tetragonal Y2Ni4CuGa3 (space group #115) | r2SCAN meta-GGA | electrons per atom (filled shells, Y 4d) 2.1 | band centre from the Fermi level (filled shells, Y 4d) -2.63 eV | electrons per atom (filled shells, Ni 3d) 8.9 | band centre from the Fermi level (filled shells, Ni 3d) -1.98 eV | electrons per atom (filled shells, Cu 3d) 9.7 | band centre from the Fermi level (filled shells, Cu 3d) -3.22 eV